- ordered Ir2Si0.5Ge0.5 [Pmn2_1]: GGA-PBEsol volume per atom 13.7 Å^3/atom
- Co3Si [P63/mmc], Cr substituting for Co, 1 in 18: r2SCAN+rVV10 spin polarization around the Fermi energy -53.92 %, net spin magnetization integrated over the cell 24.29 Bohr magnetons, largest single-site spin moment (m_max) 2.131 Bohr magnetons
- D0c Pt3Al, substitutional Si on the Al site, 1 of 8 replaced: r²SCAN average DOS within approximately ±0.4 eV of the Fermi level 0.466 states/eV per atom
- FePd3Cu [Cmcm], (001) slab, 7.7 Å thick layer: WC net magnetization 0.83 μ_B/atom
- Zr4NbN5 [R-3m], neutral Zr monovacancy (site 2 of 2), 30 atoms/cell: HSE average DOS within approximately ±0.4 eV of the Fermi level 0.267 states/eV per atom
- ordered Cs0.75Na0.25Te [Immm], (010) slab, 6.5 Å thick layer: r²SCAN ionization potential 3.04 eV
- CeBr3 [P63/m], (10-10) surface, 13.8 Å film: GGA-PBEsol avg. NN distance rNN 3.000 Å, film thickness measured between the outermost atomic centers 12.60 Å, minimum interatomic distance 2.952 Å
- Ti2NiAl [I4/mmm], neutral Al-on-Ni antisite, 32-atom cell: r²SCAN average DOS within approximately ±0.4 eV of the Fermi level 0.978 states/eV per atom
- HfCuZn [P31m]: r²SCAN unit-cell edge length a 6.748 Å, unit-cell parameter c 3.562 Å
- La2PbI2 [P-3m1], sheet, 2 layers: HISS+SOC calculated band gap 0.25 eV
- ordered CsLiSe0.5S0.5 [P-1]: HSE mass per unit volume 2.893 g/cm^3, avg. NN distance rNN 2.672 Å, unit-cell edge length a 7.500 Å, unit-cell parameter b 7.563 Å, unit-cell parameter c 8.349 Å, mean bond length at the Se site for 2-fold coordination 2.333 Å
- TiMoAlN [P6_3mc], substitutional Sb on the Mo site, 1 of 8 replaced: r²SCAN average DOS within approximately ±0.4 eV of the Fermi level 0.596 states/eV per atom
- ZnCd5Se3Te3 [Pm]: Stillinger-Weber (force field) Voigt–Reuss–Hill shear modulus 24.43 GPa, modulus of elasticity (Hill average) 62.96 GPa, Poisson's ratio from the Hill-averaged bulk and shear moduli 0.289, polycrystalline longitudinal sound velocity 3.765 km/s, vt (polycrystal) 2.052 km/s, Debye temperature from elastic constants 219.9 K
- Mg2AlGaTe2Se3 [C2/m]: BEEF-vdW volume per atom 27.4 Å^3/atom
- In4BiTe3 [I4/mmm], neutral In vacancy (next to 1 Bi and 5 Te), 32-atom cell: r2SCAN+SOC average DOS within approximately ±0.4 eV of the Fermi level 0.332 states/eV per atom
- ordered Pt2Ge0.2Si0.8 [C2/m], (110) slab, 10.7 Å thick layer: GGA-PBEsol surface energy per unit area 2.11 J/m^2